- gaseous TiHCl3, name: trichlorohydridotitanium: ωB97X-D3(BJ) zero point energy (ZPE) 0.295 eV, lowest harmonic wavenumber ν̃_min 112 1/cm, largest harmonic wavenumber 1895 1/cm
- gaseous ZnFCl⁻, doublet, anion of: chlorofluorozinc: ωB97X-D3(BJ) zero point energy (ZPE) 0.055 eV
- gaseous GaH(NH2)⁺, singlet, cation of: amidohydridogallium: ωB97X-D3(BJ) zero point energy (ZPE) 0.867 eV, lowest harmonic wavenumber ν̃_min 305 1/cm, largest harmonic wavenumber 3677 1/cm
- gaseous Hf(NMe2)2(OH)2⁺, doublet, cation of: bis(dimethylamido)dihydroxohafnium: ωB97X-D3(BJ) zero point energy (ZPE) 5.137 eV
- gaseous Sn(OMe)4, name: tetramethoxotin: ωB97X-D3(BJ) zero point energy (ZPE) 4.554 eV
- gaseous AlBrI⁺, singlet, cation of: bromoiodoaluminium: ωB97X-D3(BJ) zero point energy (ZPE) 0.068 eV
- gaseous MnCpF⁺, quintet, cation of: (cyclopentadienyl)fluoromanganese: ωB97X-D3(BJ) zero point energy (ZPE) 2.316 eV
- gaseous ZnEt2(OMe2)⁻, doublet, in loosely held pieces, anion of: (dimethyl ether)diethylzinc: ωB97X-D3(BJ) (remark: more diffuse functions might bind the anion more; the ion is at best metastable) zero point energy (ZPE) 5.665 eV
- gaseous SbCl2(OMe)⁺, doublet, cation of: dichloro(methoxo)antimony: ωB97X-D3(BJ) zero point energy (ZPE) 1.119 eV, lowest harmonic wavenumber ν̃_min 33 1/cm, largest harmonic wavenumber 3175 1/cm
- gaseous SiI(OMe), name: iodo(methoxo)silicon: ωB97X-D3(BJ) zero point energy (ZPE) 1.192 eV, lowest harmonic wavenumber ν̃_min 45 1/cm, largest harmonic wavenumber 3156 1/cm
- gaseous MoF2Cl4, name: tetrachlorodifluoromolybdenum: ωB97X-D3(BJ) zero point energy (ZPE) 0.280 eV, lowest harmonic wavenumber ν̃_min 67 1/cm, largest harmonic wavenumber 720 1/cm
- gaseous SiF2(OEt)⁺, singlet, cation of: ethoxodifluorosilicon: ωB97X-D3(BJ) zero point energy (ZPE) 2.134 eV
- gaseous SiH3(iBu), name: isobutylsilane: ωB97X-D3(BJ) zero point energy (ZPE) 4.026 eV
- gaseous Al(CF3)3⁻, doublet, anion of: tris(trifluoromethyl)aluminium: ωB97X-D3(BJ) zero point energy (ZPE) 1.090 eV
- gaseous C5Me5, name: pentamethylcyclopentadienyl radical: ωB97X-D3(BJ) zero point energy (ZPE) 5.959 eV
- gaseous c-C4F8O⁺, doublet, cation of: octafluorotetrahydrofuran: ωB97X-D3(BJ) zero point energy (ZPE) 1.425 eV
- gaseous SnH2Me2⁺, doublet, cation of: dihydridodimethyltin: ωB97X-D3(BJ) zero point energy (ZPE) 2.272 eV
- gaseous SnCl2(NEt2), name: dichloro(diethylamido)tin: ωB97X-D3(BJ) zero point energy (ZPE) 3.832 eV
- gaseous GaEt, name: ethylgallium: ωB97X-D3(BJ) zero point energy (ZPE) 1.722 eV, lowest harmonic wavenumber ν̃_min 134 1/cm, largest harmonic wavenumber 3097 1/cm
- gaseous Ru(CO)4(OH2)⁻, doublet, in loosely held pieces, anion of: aquatetracarbonylruthenium: ωB97X-D3(BJ) zero point energy (ZPE) 1.483 eV
- gaseous AlMe(NEt2)⁻, singlet, anion of: (diethylamido)(methyl)aluminium: ωB97X-D3(BJ) zero point energy (ZPE) 4.714 eV
- gaseous SiF2(NHMe)⁻, singlet, anion of: difluoro(methylamido)silicon: ωB97X-D3(BJ) zero point energy (ZPE) 1.600 eV
- gaseous AlF3(CO), name: carbonyltrifluoroaluminium: ωB97X-D3(BJ) zero point energy (ZPE) 0.415 eV, lowest harmonic wavenumber ν̃_min 75 1/cm, largest harmonic wavenumber 2340 1/cm
- gaseous AuBr2⁺, singlet, rearranged, cation of: gold dibromide: ωB97X-D3(BJ) (remark: a ground state's spin is unsure; the ion may have a lower form) zero point energy (ZPE) 0.037 eV
- gaseous BH(PH3), name: hydrido(phosphine)boron: ωB97X-D3(BJ) zero point energy (ZPE) 1.000 eV, lowest harmonic wavenumber ν̃_min 266 1/cm, largest harmonic wavenumber 2731 1/cm
- gaseous Rh(Me-amd)(C2H4)⁻, doublet, anion of: (N,N'-dimethylacetamidinato)(ethylene)rhodium: ωB97X-D3(BJ) zero point energy (ZPE) 4.955 eV
- gaseous CoBr3⁻, quartet, anion of: cobalt tribromide: ωB97X-D3(BJ) zero point energy (ZPE) 0.061 eV
- gaseous CoI2⁻, triplet, anion of: cobalt diiodide: ωB97X-D3(BJ) zero point energy (ZPE) 0.035 eV
- gaseous Ni(CO)2(CNMe)⁻, doublet, anion of: dicarbonyl(methyl isocyanide)nickel: ωB97X-D3(BJ) zero point energy (ZPE) 1.691 eV
- gaseous Sb(SiH3)⁻, doublet, anion of: (silyl)antimony: ωB97X-D3(BJ) zero point energy (ZPE) 0.639 eV, lowest harmonic wavenumber ν̃_min 341 1/cm, largest harmonic wavenumber 2118 1/cm
- gaseous Al(OAc)3, name: tris(acetato)aluminium: ωB97X-D3(BJ) zero point energy (ZPE) 4.311 eV
- gaseous HfClBr3, name: tribromochlorohafnium: ωB97X-D3(BJ) zero point energy (ZPE) 0.100 eV, lowest harmonic wavenumber ν̃_min 64 1/cm, largest harmonic wavenumber 403 1/cm